## F on O's site in amorphous In-Ga oxide (In:Ga = 1:5), at an O site originally bonded to Ga at 1.89 Å, Ga at 1.93 Å, Ga at 2.06 Å, Ga at 2.28 Å
DD-PBE0 results
remark: a learned potential made the glass; not checked against measurements; one site in one model; includes a lasting rearrangement of the glass
Fermi level, counted upwards from the conduction band minimum, at which the ion takes two electrons and parts into a neutral O vacancy and a distant ion (charge +1): 0.18 eV

## substitutional chlorine impurity (Cl_O) in amorphous In-Ga-Zn-O of composition In:Ga:Zn = 1:1:2, oxygen site, original nearest neighbors: Zn 1.97 Å, In 2.12 Å, In 2.17 Å, In 2.30 Å
HISS results
remark: a learned potential made the glass; not checked against measurements; one site in one model; includes a lasting rearrangement of the glass
Fermi level, counted upwards from the conduction band minimum, at which the ion takes two electrons and parts into a neutral O vacancy and a distant ion (charge +1): -0.06 eV

## F on O's site in amorphous InGaZnO4 (cooled at 3 K/ps), at an O site originally bonded to Ga at 1.84 Å, In at 2.06 Å, In at 2.12 Å
hybrid DFT (HSE06) results
remark: a learned potential made the glass; not checked against measurements; one site in one model
Fermi level, counted upwards from the conduction band minimum, at which the ion takes two electrons and parts into a neutral O vacancy and a distant ion (charge +1): 0.65 eV

## substitutional fluorine impurity (F_O) in amorphous In-Ga-Zn-O of composition In:Ga:Zn = 5:1:6, average over sites
hybrid DFT (HSE06) results
remark: a learned potential made the glass; not checked against measurements; some of the neutral vacancies are shallow in r2SCAN, and may ionise in a larger cell
Fermi level, counted upwards from the conduction band minimum, at which the ion takes two electrons and parts into a neutral O vacancy and a distant ion (charge +1): 0.61 eV

## substitutional fluorine impurity (F_O) in amorphous In-Ga-Zn-O of composition In:Ga:Zn = 2:1:3, average over sites
HSE06 (relaxed in HSE06) results
remark: a learned potential made the glass; not checked against measurements; some of the neutral vacancies are shallow in r2SCAN, and may ionise in a larger cell
Fermi level, counted upwards from the conduction band minimum, at which the ion takes two electrons and parts into a neutral O vacancy and a distant ion (charge +1): 0.67 eV

## Cl on O's site in amorphous Ga-Zn oxide (Ga:Zn = 1:1), at an O site originally bonded to Ga at 1.86 Å, Ga at 1.87 Å, Zn at 1.93 Å
HISS results
remark: a learned potential made the glass; not checked against measurements; one site in one model
Fermi level, counted upwards from the conduction band minimum, at which the ion takes two electrons and parts into a neutral O vacancy and a distant ion (charge +1): -0.81 eV

## substitutional fluorine impurity (F_O) in amorphous In-Ga-Zn-O of composition In:Ga:Zn = 4:1:1, average over sites
DFT (r2SCAN) results
remark: a learned potential made the glass; not checked against measurements; the sites that gave a value needn't be typical; some of the neutral vacancies are shallow in r2SCAN, and may ionise in a larger cell
Fermi level, counted upwards from the conduction band minimum, at which the ion takes two electrons and parts into a neutral O vacancy and a distant ion (charge +1): 1.01 eV

## substitutional fluorine impurity (F_O) in amorphous In-Ga-Zn-O of composition In:Ga:Zn = 1:2:1, O site originally coordinated by two Ga (1.95, 1.98 Å), one Zn (2.03 Å) and one In (2.16 Å)
hybrid DFT (HSE06) results
remark: a learned potential made the glass; not checked against measurements; one site in one model
Fermi level, counted upwards from the conduction band minimum, at which the ion takes two electrons and parts into a neutral O vacancy and a distant ion (charge +1): 0.65 eV

## F dopant at the O site of amorphous Ga-Zn-O with cation ratio Ga:Zn = 5:1, on a threefold-coordinated O site with Ga neighbors at 1.81, 1.87 and 1.96 Å in the pristine host
HSE06 (relaxed in HSE06) results
remark: a learned potential made the glass; not checked against measurements; one site in one model
Fermi level, counted upwards from the conduction band minimum, at which the ion takes two electrons and parts into a neutral O vacancy and a distant ion (charge +1): -0.15 eV